Computed values

According to RPBE//r2SCAN+rVV10, the removal of one surface atom as CoI3(g) on CoSi2(111) (Si/Co/Si trilayer termination) + 3.6 I/nm² (adsorbed on the bare surface) (1.10 nm² slab cell) (remark: not checked against measurements; an upper bound) has a removal energy (at the easiest site found, with any ligands taken from the surface) of 4.09 eV. At the r2SCAN+rVV10 level, the removal of one surface atom as GaF3(g) on initially bare GaN(10-10), after adsorbing 8.1 F per nm² (0.99 nm² cell) (remark: not checked against measurements; a rebuilt layer, which a real surface needn't reach; an upper bound) shows a removal energy (at the easiest site found, with any ligands taken from the surface) of 5.57 eV. At the r2SCAN+rVV10 level, the removal of one surface atom as SrF2(g) on initially clean SrO-ended tetragonal SrTiO3(001) slab in which 7.4 O nm⁻² have each been replaced by 2 F (1.21 nm² slab cell) (remark: not checked against measurements; a rebuilt layer, which a real surface needn't reach; an upper bound) shows a removal energy (at the easiest site found, with any ligands taken from the surface) of 4.62 eV. At the r2SCAN+rVV10 level, the removal of one surface atom as SiO(g) on initially bare Si0.5Ge0.5(100)-p(2×2) with buckled dimers after adsorption of 0.8 O per nm² (1.23 nm² slab cell) (remark: not checked against measurements; a rebuilt layer, which a real surface needn't reach; an upper bound; one random arrangement of the alloy) shows a removal energy (at the easiest site found, with any ligands taken from the surface) of 4.19 eV. According to rev-vdW-DF2//r2SCAN+rVV10, the removal of one surface atom as Si(g) on initially bare 4H-SiC(11-20) slab + 14.9 S nm⁻² (1.07 nm² slab cell) (remark: not checked against measurements; a rebuilt layer, which a real surface needn't reach; an upper bound) has a removal energy (at the easiest site found, with any ligands taken from the surface) of 5.41 eV. According to RPBE//r2SCAN+rVV10, the removal of one surface atom as CuCl(g) on HCl-covered Cu2O(111) (14.5 HCl/nm², initially bare) (1.24 nm² slab cell) (remark: not checked against measurements; a rebuilt layer, which a real surface needn't reach; an upper bound) has a removal energy (at the easiest site found, with any ligands taken from the surface) of 0.77 eV. According to RPBE//r2SCAN+rVV10, the removal of one surface atom as Ti(g) on rearranged form of bare C54-TiSi2(001), after adsorbing 3.8 O per nm² (1.57 nm² cell) (remark: not checked against measurements; a rebuilt layer, which a real surface needn't reach; an upper bound) has a removal energy (at the easiest site found, with any ligands taken from the surface) of 6.88 eV. According to rev-vdW-DF2//r2SCAN+rVV10, the removal of one surface atom as H2O(g) on rearranged m-ZrO2(001) slab with HBr adsorbed on the bare surface at an areal density of 2.8 nm⁻² (1.07 nm² slab cell) (remark: not checked against measurements; a rebuilt layer, which a real surface needn't reach; an upper bound) has a removal energy (at the easiest site found, with any ligands taken from the surface) of 1.81 eV.